With r2SCAN, we obtain for EuZnH4 (europium zinc hydride) (space group P2_1/m) a density of 5.48 g/cm³, an energy above competing phases of 40 meV/atom and a cohesive energy of 2.53 eV/atom. Calculations on LiFeSi (lithium iron silicide) (space group P2_1/m) with r2SCAN+rVV10 yield a density of 3.76 g/cm³, a cohesive energy of 3.92 eV/atom and a states at Fermi level of 0.429 per eV per atom. With PBE, we obtain for Y3Ni13B2 (space group P6/mmm) a density of 7.53 g/cm³, an energy above competing phases of 3 meV/atom, a cohesive energy of 5.26 eV/atom and a states at Fermi level of 0.73 per eV per atom. With r2SCAN, we obtain for Fe5O8 (iron oxide) (space group P-1) a density of 5.18 g/cm³, an energy above competing phases of 47 meV/atom and a cohesive energy of 5.12 eV/atom. Calculations on delafossite CuCoO2 with r2SCAN yield a density of 6.56 g/cm³, an energy above competing phases of -61 meV/atom and a cohesive energy of 4.69 eV/atom. With PBE, we obtain for NaCu2TaSe4 (space group Ama2) (no spin) a density of 4.92 g/cm³ and a cohesive energy of 3.99 eV/atom. Calculations on Rb2TeI6 (space group Fm-3m) with PBE yield a density of 4.14 g/cm³, an energy above competing phases of 11 meV/atom and a cohesive energy of 2.09 eV/atom. Calculations on Ag1 B1 Se4 Tl2 (space group Pc) with PBEsol yield a density of 7.15 g/cm³. With r2SCAN, we obtain for HgReF6 (mercury rhenium fluoride) (space group P4/m) a density of 5.75 g/cm³, an energy above competing phases of 121 meV/atom and a cohesive energy of 3.63 eV/atom. Calculations on TaNiSi (tantalum nickel silicide) (space group P-62m) with r2SCAN yield a density of 11.12 g/cm³, a cohesive energy of 6.37 eV/atom and a states at Fermi level of 0.72 per eV per atom. With r2SCAN, we obtain for NaMn2N2 (space group I4/mmm) a density of 3.93 g/cm³, a cohesive energy of 3.77 eV/atom and a states at Fermi level of 0.63 per eV per atom. Calculations on Li3MgZn4 (space group I-42d) with r2SCAN yield a density of 4.32 g/cm³, a cohesive energy of 1.74 eV/atom and a states at Fermi level of 0.27 per eV per atom.